Simulation summary

Q: What does r2SCAN with semicore states give for the 24 Ga atoms in low-density non-crystalline InGaZnO$_{4}$ (mass density 5.24 g/cm³) (quenched sample no. 8, free of defects) (remark: such values missed their lab check; a learned potential made the glass)?
A: The mean size of the quadrupole coupling C_Q of ⁷¹Ga (over all) is 15.1 MHz and the mean size of the quadrupole coupling C_Q of ⁷¹Ga (over the 23 bonded to 4 O) is 15.3 MHz.